Within r²SCAN on HSE06 geometries, a substitutional copper atom in diamond cubic Si (charge +1, spin 1, about C3v symmetry, nucleus: Si with 4 Si at 2.35 to 2.39 Å, 3.87 Å from the atom with the most spin, mean of 3 alike) (remark: the ground state is unsure) is found to have a net spin on the atom (in its Voronoi cell) of 0.018 electrons.

B on Si's site next to interstitial F in alpha-quartz SiO2 (P3221) (charge -1, spin 1/2, about C1 symmetry, nucleus: F with 1 Si at 1.64 Å, part of the defect, 2.36 Å from the atom with the most spin) was studied in HSE06, where its net spin on the atom (in its Voronoi cell) equals 0.003 electrons and its net p spin on the atom (in its PAW sphere) equals 0.003 electrons.

Within PBEsol on HSE06 geometries, the indium vacancy adjacent to substitutional tin on the indium site in c-In2O3 (charge -1, spin 1/2, on the In site with 6 O at a mean 2.18 Å and the In site with 6 O at a mean 2.19 Å, about C1 symmetry, nucleus: Sn with 6 O at 1.99 to 2.15 Å, part of the defect, 5.36 Å from the atom with the most spin) (remark: this charge is never the stable one) is found to have a net spin on the atom (in its Voronoi cell) of 0.000 electrons.

The silicon vacancy adjacent to substitutional oxygen on the carbon site in 4H-SiC (4H polytype, charge 0, spin 1, on the hexagonal site of C and the quasi-cubic site of Si, about Cs symmetry, nucleus: Si with 4 C at 1.84 to 1.90 Å, 1.84 Å from the atom with the most spin, mean of 2 alike) was studied in DD-PBE0 on HSE06 geometries, where its net spin on the atom (in its Voronoi cell) equals 0.017 electrons.